{"formula": "ordered Ga₀.₈Al₀.₂P₀.₈As₀.₂", "sg": "No. 44", "xc": "GFN1-xTB (tight binding)", "volume [Å³/atom]": 22.4}
{"formula": "ScYSi₂O₇", "sg": "No. 5", "case": "+3.6% biaxial (001) strain at constant perpendicular cell length", "xc": "r2SCAN+D3(BJ)-ATM", "hole mass (harmonic mean over directions) [m_e]": 2.212}
{"formula": "ordered In₀.₇₅Ga₀.₂₅Se", "sg": "No. 156", "case": "ε_[1-100] = +1.2%, uniaxial", "xc": "DFT-LDA", "remark": "doubtful: the gap is so narrow that the bands may be crossed or inverted", "calculated band gap [eV]": 0.08}
{"formula": "ordered Ba₀.₅Sr₀.₅ZrO₃", "sg": "No. 225", "case": "-1.6% isotropic strain within the (001) plane", "xc": "DFT-LDA", "electron effective mass [m_e]": 0.46}
{"formula": "MgZnO2", "sg": "R-3m", "case": "-2% uniaxial strain along [0001]", "xc": "DFT (PBEsol)", "lowest optical phonon at the zone centre (negative if imaginary) [cm⁻¹]": 175.1, "mean electronic relative permittivity": 4.014}
{"formula": "BAlAsSb", "sg": "No. 156", "xc": "PET-OMat-S (machine-learned potential)", "remark": "without LO-TO splitting", "highest zone-center phonon [cm-1]": 558}
{"formula": "ordered Si₀.₅Ge₀.₂₅Sn₀.₂₅", "sg": "No. 156", "xc": "PET-OMAD-S (machine-learned potential)", "volume [Å³/atom]": 23.9}
{"formula": "cubic Na3PSe4", "sg": "I-43m", "xc": "PET-OMAD-S (machine-learned potential)", "lowest optical phonon at the zone centre (negative if imaginary) [cm⁻¹]": 59.02}
{"formula": "ordered Hf₁.₅Zr₁.₅N₂O₃", "sg": "No. 8", "case": "ε_[010] = +2%, uniaxial", "xc": "DFT (PBE)", "energy relative to the unstrained cell [meV/atom]": 3.748, "uniaxial stress, positive in tension [GPa]": 4.343}
{"formula": "TaTeSe", "case": "two-dimensional (2D) nanosheet, at the lattice parameters of MoTeSe", "xc": "DFT (PBEsol)", "density of states within about 0.2 eV of the Fermi level [states/eV per atom]": 1.151}
{"formula": "Sn₄PbTe₅", "sg": "No. 139", "xc": "DFT (PBE)", "volume [Å³/atom]": 33.9}
{"formula": "ordered BaTi₀.₅Zr₀.₅O₃", "sg": "No. 225", "xc": "DFT (PBE)", "volume [Å³/atom]": 14.0}
{"formula": "ZrCl", "case": "sheet, +1.6% biaxial strain in its plane", "xc": "DFT (PBEsol)", "remark": "doubtful", "density of states within about 0.2 eV of the Fermi level [states/eV per atom]": 0.220}
{"formula": "PtRhRu₂", "sg": "No. 156", "case": "ε_[1-100] = -1.2%, uniaxial", "xc": "SevenNet-0 (machine-learned potential)", "volume [Å³/atom]": 14.5}
{"formula": "SrCa2Cr6Ge6", "sg": "Immm", "xc": "DFT (PBE)", "volume [Å³/atom]": 18.7}
{"formula": "ScCuF4", "sg": "R-3m", "xc": "PW91", "electron effective mass [m_e]": 0.62}